{"formula": "gaseous ZrOCl", "case": "name: chlorooxozirconium", "xc": "binary-encounter-Bethe (BEB) theory on G0W0 levels//ωB97X-D3(BJ)", "remark": "not checked against measurements", "total electron-impact ionization cross section at 50 eV [Å²]": 10.1, "total electron-impact ionization cross section at 70 eV [Å²]": 10.5, "total electron-impact ionization cross section at 100 eV [Å²]": 10.1, "total electron-impact ionization cross section at 200 eV [Å²]": 7.99, "total electron-impact ionization cross section at 500 eV [Å²]": 4.69, "total electron-impact ionization cross section at 1000 eV [Å²]": 2.84}
{"formula": "gaseous P(NMe2)3", "case": "name: tris(dimethylamino)phosphine", "xc": "binary-encounter-Bethe (BEB) theory on G0W0 levels//ωB97X-D3(BJ)", "remark": "not checked against measurements", "total electron-impact ionization cross section at 50 eV [Å²]": 28.5, "total electron-impact ionization cross section at 70 eV [Å²]": 30.0, "total electron-impact ionization cross section at 100 eV [Å²]": 29.0, "total electron-impact ionization cross section at 200 eV [Å²]": 22.8, "total electron-impact ionization cross section at 500 eV [Å²]": 13.2, "total electron-impact ionization cross section at 1000 eV [Å²]": 7.99}
{"formula": "gaseous ZrH3", "case": "name: zirconium trihydride", "xc": "binary-encounter-Bethe (BEB) theory on G0W0 levels//ωB97X-D3(BJ)", "remark": "not checked against measurements", "total electron-impact ionization cross section at 50 eV [Å²]": 7.29, "total electron-impact ionization cross section at 70 eV [Å²]": 7.23, "total electron-impact ionization cross section at 100 eV [Å²]": 6.70, "total electron-impact ionization cross section at 200 eV [Å²]": 5.01, "total electron-impact ionization cross section at 500 eV [Å²]": 2.82, "total electron-impact ionization cross section at 1000 eV [Å²]": 1.69}